HSE06 on r2SCAN+rVV10 geometries gives polar orthorhombic (Pca21) ZrO2 with In on 6.25% of the cation sites and compensating vacancies on 1.56% of the O sites ((001) film at 0% biaxial strain, one quasi-random Zr30In2O63 cell, lowest unconstrained path found for polarization reversal in 32 formula units) (remark: not checked against measurements; its saddle is one of uniform reversal) an activation barrier for ferroelectric switching of 31.0 meV per formula unit.
r2SCAN meta-GGA predicts that wurtzite AlN with Be on 25% of the cation sites and Ti on 25% of the cation sites (stress-free, one quasi-random Al24Be12Ti12N48 cell, uniform polarization reversal through the layered hexagonal structure) (remark: not checked against measurements) has an activation barrier for ferroelectric switching of 114.6 meV per formula unit, a total energy change on polarization reversal with the dopant configuration frozen of 7.4 meV per formula unit and a c-axis spontaneous polarization, half the polarization change on switching of 121.4 μC/cm2.
r2SCAN meta-GGA predicts that vacancy-compensated Gd-doped Pca2₁ Hf$_{0.75}$Zr$_{0.25}$O$_{2}$, Gd on 12.5% of cation sites and vacancies on 3.12% of O sites (zero external stress, single Hf$_{21}$Zr$_{7}$Gd$_{4}$O$_{62}$ SQS cell, lowest-lying free (unconstrained) switching path found, 32-f.u. cell) (remark: not checked against measurements; its saddle is one of uniform reversal) has an activation barrier for ferroelectric switching of 37.6 meV per formula unit.
r2SCAN meta-GGA predicts that vacancy-compensated Eu-doped Pca2₁ Hf$_{0.5}$Zr$_{0.5}$O$_{2}$, Eu on 6.25% of cation sites and vacancies on 1.56% of O sites (zero stress, one Hf$_{15}$Zr$_{15}$Eu$_{2}$O$_{63}$ SQS supercell, coherent switching, oxygen moving across the cation planes, Pbcm pathway) (remark: not checked against measurements) has an activation barrier for ferroelectric switching of 152.1 meV per formula unit, a total energy change on polarization reversal with the dopant configuration frozen of 4.4 meV per formula unit and a c-axis spontaneous polarization, half the polarization change on switching of 67.3 μC/cm2.
DFT-LDA gives Pca2₁ ZrO$_{2}$ with Sr on 6.25% and Ta on 12.5% of the cation sites (fully relaxed, one Zr$_{26}$Ta$_{4}$Sr$_{2}$O$_{64}$ SQS, uniform switching through the tetragonal P4_2/nmc structure) (remark: not checked against measurements; probably an upper bound; the tetragonal structure is distorted) an activation barrier for ferroelectric switching of 27.6 meV per formula unit.
DFT-LDA predicts that Pca2₁ ZrO$_{2}$ with Ge on 3.12% and Sn on 3.12% of the cation sites (unstressed, a single quasi-random Zr$_{30}$GeSnO$_{64}$ supercell, uniform P reversal in which polar and spacer layers trade places) (remark: not checked against measurements) has an activation barrier for ferroelectric switching of 25.0 meV per formula unit, a total energy change on polarization reversal with the dopant configuration frozen of 0.8 meV per formula unit and a c-axis spontaneous polarization, half the polarization change on switching of 51.3 μC/cm2.
r2SCAN+rVV10 gives vacancy-compensated Tb-doped Pca2₁ Hf$_{0.5}$Zr$_{0.5}$O$_{2}$, Tb on 18.8% of cation sites and vacancies on 4.69% of O sites (zero stress, one Hf$_{13}$Zr$_{13}$Tb$_{6}$O$_{61}$ SQS supercell, coherent switching, oxygen moving across the cation planes, Pbcm pathway) (remark: not checked against measurements; the polar phase is strongly distorted; a more distorted form of the stress-free polar phase is lower) an activation barrier for ferroelectric switching of 126.8 meV per formula unit, a total energy change on polarization reversal with the dopant configuration frozen of 38.9 meV per formula unit and a c-axis spontaneous polarization, half the polarization change on switching of 71.7 μC/cm2.
DFT-LDA predicts that zinc- and germanium-codoped wurtzite AlN, with 16.7% and 16.7% of cation sites occupied, respectively (zero stress, one Al$_{32}$Zn$_{8}$Ge$_{8}$N$_{48}$ SQS supercell, coherent switching path through the planar layered-hexagonal structure) (remark: not checked against measurements) has an activation barrier for ferroelectric switching of 303.6 meV per formula unit, a total energy change on polarization reversal with the dopant configuration frozen of -3.0 meV per formula unit and a c-axis spontaneous polarization, half the polarization change on switching of 137.8 μC/cm2.